Simulation summary

With r²SCAN, we obtain for an extra H atom in amorphous Cu60Zr40 (in one cell, at the most stable site, with nearby atoms Zr 2.03, Zr 2.05, Zr 2.10, Zr 2.10 Å away) (remark: a learned potential made the glass) a vibrational frequency of H in the fixed host (lowest of three modes) of 1020 cm⁻¹, a vibrational frequency of H in the fixed host (middle of three modes) of 1182 cm⁻¹ and a vibrational frequency of H in the fixed host (highest of three modes) of 1255 cm⁻¹. Calculations on an O atom (bonded to 1 Ga and 2 Zn at 1.84 to 1.99 Å) in amorphous oxide of Ga and Zn in the atomic ratio 1:1 (quenched structure 7, no defects) with LAK on r2SCAN geometries (remark: such values missed their lab check; a learned potential made the glass) yield a quadrupole coupling C_Q of ¹⁷O of 4.20 MHz. With r2SCAN-D4/SMD//B3LYP-D4, we obtain for the aqueous cleavage of the Ge-O bond of Ge(GeH3)(OH)2-OGeH3 (a cluster model of germanium's native oxide) by HF with H3O⁺ (3 additional explicit water molecules, 1 M preassociated etchant, associative pathway) (remark: this method missed its lab check) a Gibbs energy of the reactant complex relative to the separated reactants (25 °C) of 12.0 kJ/mol, a Gibbs energy of the first transition state relative to the separated reactants (Ge-F forms and H transfer, 25 °C) of 27.7 kJ/mol, a Gibbs energy of the first intermediate relative to the separated reactants (adduct, 25 °C) of 2.2 kJ/mol, a Gibbs energy of the second transition state relative to the separated reactants (H transfer, 25 °C) of 10.0 kJ/mol, a Gibbs energy of the second intermediate relative to the separated reactants (adduct, 25 °C) of 12.9 kJ/mol and a Gibbs energy of the third transition state relative to the separated reactants (Ge-O breaks, 25 °C) of 20.0 kJ/mol. With r2SCAN molecular dynamics, we obtain for the recoil ejection of Cl from the surface of rearranged form of bare β-Ga2O3(010), then modified (O replaced by 2 Cl: 2.9 per nm²) (one trajectory with 5.041 eV imparted along the outward normal to the topmost atom, Cl, held to the surface by 1 Cl-Ga bond, 1.37 nm² surface cell at 0 K) a gain in potential energy (at 10.12 fs) of 0.83 eV, a gain in potential energy (at 22.29 fs) of 2.03 eV, a gain in potential energy (at 37.25 fs) of 2.99 eV, a gain in potential energy (at 55.08 fs) of 3.64 eV, a gain in potential energy (at 82.08 fs) of 4.06 eV and a gain in potential energy (at 118.08 fs) of 4.24 eV. Calculations on the reactant complex of the gas-phase abstraction Ir(Me-amd)(CO)2 + OH → Ir(CH3NC(CH3)NCH2)(CO)2 + H2O (doublet; Me-amd: N,N'-dimethylacetamidinate) with ωB97X-D3(BJ) yield an entropy at 298 K and 1 bar relative to the separated reactants of -151.0 J/(mol K), a Ir-O distance (additional bond between the two reactants) of 2.12 Å, a Ir-O Mayer bond order (additional bond between the two reactants) of 0.72, a total Hirshfeld charge on the first reactant's atoms of 0.29 e and a net spin population on the first reactant's atoms of 0.77. With r2SCAN+rVV10//rev-vdW-DF2, we obtain for the reaction Ti(CH3)2(NH3)Cp2* → Ti(CH3)(NH3)Cp2* + CH3* on N/Ti-terminated TiN(100) (remark: this method puts whole depositions too far uphill) a reaction energy (each species adsorbed separately) of -0.42 eV. With HSE06 on r2SCAN geometries, we obtain for B interstitial at the Si-core 30° basal Shockley partial dislocation in hexagonal SiC (space group P63mc, #186) (4H polytype, Burgers vector 1/3⟨1-100⟩, line along ⟨11-20⟩, glide plane (0001), core structure: glide set, with its core atoms paired along the line, one defect per 12.3 Å of line) (remark: the same calculation in r2SCAN missed its lab check in Si) a binding energy to the dislocation (positive if they attract, Fermi level 0.72 eV above the valence band) of 1.27 eV and a binding energy to the dislocation (positive if they attract, Fermi level 2.96 eV above the valence band) of 2.71 eV. With DD-PBE0 on HSE06 geometries, we obtain for the Ge_Zr–Si_Zr center in baddeleyite (ZrO2) (charge +1, spin 1/2, about C1 symmetry, nucleus: Zr with 7 O at 2.00 to 2.44 Å, 2.12 Å from the atom with the most spin) (remark: the isotropic part is numerically unsure by about 3 MHz; the isotropic part lacks core polarization) an isotropic ⁹¹Zr hyperfine coupling a of 11.5 MHz. Calculations on the aqueous conversion of [Te(HO2)2(OH)2(H2O)] (distorted square pyramidal, singlet, ligand bound by 2 O, protonated at O ×2) to [Te(HO2)2(OH)2] (seesaw, singlet, ligand bound by 2 O, protonated at O ×2) (balanced by liquid water; ligand, in any protonation state: peroxide) with r2SCAN-D4/SMD//B3LYP-D4 with no outer waters (remark: not checked against measurements) yield a standard Gibbs energy change at 25 °C of -3.7 kJ/mol. Calculations on an F atom (bonded to Ti of the surface) of reacted SiMe3F (split into C3H9Si (on Si and Ti) and F (on Ti)) on bare C54-TiSi2(001) (coverage 0.64 per nm²) with r2SCAN on r2SCAN+rVV10 geometries (remark: the thin slab distorts; the surface is metastable, as it has a lower form; other products may be lower) yield a Bader charge of F (ground state) of -0.69 e, a Bader charge of F (with the core hole, counting its charge) of -0.01 e and an adsorbate's gain of Bader electrons with the core hole (which overstates the charge transfer) of 0.38. Calculations on HBr attack on an AlCl2(H2O)-SbH2 cluster representing AlSb with Al–Sb bond rupture in aqueous medium (adduct-free direct pathway, 1 M etchant as a preformed complex, 3 added explicit waters) with LC-ωPBE-D3(BJ)/SMD//B3LYP-D4 (remark: this method missed its lab check; the metal has fewer neighbors than in many solids, so may react far more easily than its film; the metal may hold too few waters; ωB97M-V's barriers on metals are below measured ones) yield a Gibbs energy barrier at 25 °C (largest rise from the reactants or any minimum reached first) of 47.6 kJ/mol and a log10 of the Eyring rate per bond in s⁻¹ (25 °C, 1 mol/L of preassociated etchant) of 4.5. With r2SCAN+rVV10, we obtain for in-plane Se_S + V_S pair in a suspended 2H-WS2 monolayer (remark: not checked against measurements) a binding energy (positive if they attract) (between neutral defects) of 0.02 eV.